First-principles data

Crystal	Space group	System	Theory	Density of states at the Fermi level [states/(eV atom)]
Rh	Fm$\bar{3}$m, cubic	free-standing 0.43 nm diameter [100] nanowire, 4-atom repeat unit	RPBE on rescaled r2SCAN geometries	2.83